DFT results

YAlO3 (yttrium monoaluminate) (Pnma) was studied in GGA-PBEsol, where its modulus of elasticity in shear equals 118 GPa and its modulus of elasticity in tension equals 297 GPa.
SrCuBi (P63/mmc) was studied in r2SCAN+rVV10, where its modulus of elasticity in shear equals 34 GPa and its modulus of elasticity in tension equals 82 GPa.
AuCd3K (Cmcm) was studied in r²SCAN, where its modulus of elasticity in shear equals 7 GPa and its modulus of elasticity in tension equals 20 GPa.
CoNiZr2 (Fm-3m) was studied in r²SCAN, where its modulus of elasticity in shear equals 48 GPa and its modulus of elasticity in tension equals 129 GPa.
O48Sc23TcY8 (P2) was studied in r²SCAN, where its modulus of elasticity in shear equals 77 GPa and its modulus of elasticity in tension equals 202 GPa.
Within r²SCAN, Hf2N4Sc3 (C2/m) is found to have a modulus of elasticity in shear of 128 GPa and a modulus of elasticity in tension of 314 GPa.
Within r²SCAN, O6Pa2Pr (Immm) is found to have a modulus of elasticity in shear of 88 GPa and a modulus of elasticity in tension of 230 GPa.
Within r²SCAN, SbYZr (I4/mmm) is found to have a modulus of elasticity in shear of 45 GPa and a modulus of elasticity in tension of 114 GPa.